First-principles data

Compound  Symmetry  Case  Functional  Remark  Result
Li2CuTeS3I  Cm  -  PET-MAD-S 1.6 (machine-learned potential)  without LO-TO splitting  ω_max(Γ) 389 cm^-1
orthorhombic GeSi₂N₄  Imma  (001) biaxial strain, ε = -2.4%  MACE-MPA-0 (machine-learned potential)  -  V/N 9 Å³/atom
CdMgTe2  P3m1  -0.8% biaxial strain in the (0001) plane  DFT (PBEsol)  -  relative change in the (0001) interplanar spacing 0.678 %
Ga3AlP4  Cm  -  MS2  doubtful  effective mass of electrons 0.24 m_e
orthorhombic MgZnSn₄O₁₀  Amm2  (001) in-plane biaxial strain of +2%, no out-of-plane cell relaxation  DFT (PBEsol)  -  calculated Eg 1.2 eV
trigonal KAlGeO₄  P31c  -  rSCAN  -  calculated lowest direct bandgap 4.428 eV
hexagonal InGaSSe  P6̄m2  -  rVV10  -  softest optical mode frequency at q = 0 (negative if unstable) 18.74 cm^-1
Cs6ZnSnTe6  Cm  -  DFT (PBEsol)  -  d_avg (Te site to first-shell neighbours) 2.733 Å